formula & case & theory & result \\
\hline
gaseous NMe2Pr⁺ & doublet, cation of: N,N-dimethylpropylamine & ωB97X-D3(BJ) & shortest distance between bonded carbon and hydrogen atoms 1.097 Å; maximum bond length d_max(C–H) 1.106 Å; shortest C–C bond length 1.526 Å; length of the longest carbon–carbon bond 1.544 Å; shortest distance between bonded carbon and nitrogen atoms 1.444 Å; maximum bond length d_max(C–N) 1.450 Å \\
gaseous Hacac & name: acetylacetone (enol) & ωB97X-D3(BJ) & shortest distance between bonded carbon and hydrogen atoms 1.090 Å; maximum bond length d_max(C–H) 1.101 Å; shortest C–C bond length 1.371 Å; length of the longest carbon–carbon bond 1.511 Å; shortest distance between bonded carbon and oxygen atoms 1.244 Å; maximum bond length d_max(C–O) 1.325 Å \\
gaseous nacnac⁻ & singlet, anion of: the neutral radical of the N,N'-dimethyl-2,4-pentanediiminato ligand & ωB97X-D3(BJ) & shortest distance between bonded carbon and hydrogen atoms 1.091 Å; maximum bond length d_max(C–H) 1.114 Å; shortest distance between bonded carbon and nitrogen atoms 1.311 Å; maximum bond length d_max(C–N) 1.443 Å; shortest C–C bond length 1.428 Å; length of the longest carbon–carbon bond 1.531 Å \\
gaseous triaz⁻ & singlet, anion of: the neutral radical of the 1,3-diisopropyltriazenido ligand & ωB97X-D3(BJ) & shortest distance between bonded carbon and hydrogen atoms 1.102 Å; maximum bond length d_max(C–H) 1.110 Å; C–C bond distance 1.536 Å; shortest distance between bonded carbon and nitrogen atoms 1.457 Å; maximum bond length d_max(C–N) 1.467 Å; shortest N–N bond length 1.287 Å \\
gaseous NtBu⁻ & doublet, anion of: tert-butylnitrene & ωB97X-D3(BJ) & shortest distance between bonded carbon and hydrogen atoms 1.103 Å; maximum bond length d_max(C–H) 1.112 Å; shortest C–C bond length 1.546 Å; length of the longest carbon–carbon bond 1.562 Å; bond length between C and N 1.426 Å \\
gaseous TMDSO⁺ & doublet, cation of: 1,1,3,3-tetramethyldisiloxane & ωB97X-D3(BJ) & shortest distance between bonded carbon and hydrogen atoms 1.097 Å; maximum bond length d_max(C–H) 1.105 Å; shortest distance between bonded silicon and carbon atoms 1.829 Å; maximum bond length d_max(Si–C) 2.186 Å; shortest distance between bonded silicon and hydrogen atoms 1.479 Å; maximum bond length d_max(Si–H) 1.489 Å \\
gaseous HCOOMe & name: methyl formate & ωB97X-D3(BJ) & shortest distance between bonded carbon and hydrogen atoms 1.088 Å; maximum bond length d_max(C–H) 1.099 Å; shortest distance between bonded carbon and oxygen atoms 1.199 Å; maximum bond length d_max(C–O) 1.436 Å \\
gaseous Hguan & name: N,N'-diisopropyl-N'',N''-dimethylguanidine & ωB97X-D3(BJ) & shortest distance between bonded carbon and hydrogen atoms 1.096 Å; maximum bond length d_max(C–H) 1.111 Å; shortest C–C bond length 1.528 Å; length of the longest carbon–carbon bond 1.533 Å; shortest distance between bonded carbon and nitrogen atoms 1.277 Å; maximum bond length d_max(C–N) 1.472 Å \\
gaseous CH2FCH=CH2 & name: 3-fluoropropene & ωB97X-D3(BJ) & shortest distance between bonded carbon and hydrogen atoms 1.084 Å; maximum bond length d_max(C–H) 1.096 Å; shortest C–C bond length 1.324 Å; length of the longest carbon–carbon bond 1.496 Å; bond length between C and F 1.387 Å \\